Computed values

compound, space group, theory, result
BeZnSnSiAs4, No. 82, hybrid DFT (HSE06), mean atomic volume 22.0 Å^3/atom
BaCaSe2, No. 166, r2SCANh, theoretical minimum vertical band gap 3.412 eV